Ta₃Nb in P4/mmm, no. 123 / r2SCAN / mean Bader basin volume (Ta): 18.4 Å³ / mean Bader basin volume (Nb): 16.9 Å³
Y₁₀Ga₃Si₃ in P-62m, no. 189 / r2SCAN / mean Bader basin volume (Y): 19.5 Å³ / mean Bader basin volume (Ga): 35.5 Å³ / mean Bader basin volume (Si): 35.9 Å³
Hf₆RuSi₂ in P-62m, no. 189 / r2SCAN / mean Bader basin volume (Hf): 16.5 Å³ / mean Bader basin volume (Ru): 24.2 Å³ / mean Bader basin volume (Si): 23.9 Å³
Y₅CuIn₄ in P4/mmm, no. 123 / r2SCAN / mean Bader basin volume (Y): 18.2 Å³ / mean Bader basin volume (Cu): 25.4 Å³ / mean Bader basin volume (In): 34.2 Å³
Cu4Ge3SiO12 in Pmm2 / r²SCAN+U+rVV10 / mean Bader basin volume (Cu): 10.2 Å³ / mean Bader basin volume (Ge): 7.5 Å³ / mean Bader basin volume (Si): 2.9 Å³ / mean Bader basin volume (O): 13.7 Å³
La6Pt3Ge in P21/m / r2SCAN / mean Bader basin volume (La): 26.4 Å³ / mean Bader basin volume (Pt): 36.8 Å³ / mean Bader basin volume (Ge): 36.9 Å³
Ti₄Ni₃Ru in P4/mmm, no. 123 / r2SCAN / mean Bader basin volume (Ti): 9.9 Å³ / mean Bader basin volume (Ni): 16.3 Å³ / mean Bader basin volume (Ru): 21.0 Å³
Cs₂PbTeSe in P2₁/m, no. 11 / r²SCAN+rVV10 / mean Bader basin volume (Cs): 41.0 Å³ / mean Bader basin volume (Pb): 31.6 Å³ / mean Bader basin volume (Te): 55.4 Å³ / mean Bader basin volume (Se): 45.1 Å³
Sr₃Ir₂Sb₄ in C2/m, no. 12 / r²SCAN+rVV10 / mean Bader basin volume (Sr): 19.7 Å³ / mean Bader basin volume (Ir): 25.3 Å³ / mean Bader basin volume (Sb): 33.1 Å³
Sc4GaAl3 in R-3m / r2SCAN / mean Bader basin volume (Sc): 12.5 Å³ / mean Bader basin volume (Ga): 25.8 Å³ / mean Bader basin volume (Al): 25.4 Å³
CaLa₂ZrO₆ in R-3, no. 148 / r2SCAN / mean Bader basin volume (Ca): 11.2 Å³ / mean Bader basin volume (La): 19.6 Å³ / mean Bader basin volume (Zr): 9.8 Å³ / mean Bader basin volume (O): 14.7 Å³
Sc₄Rh₃Al in P4/mmm, no. 123 / r2SCAN / mean Bader basin volume (Sc): 10.6 Å³ / mean Bader basin volume (Rh): 24.9 Å³ / mean Bader basin volume (Al): 21.0 Å³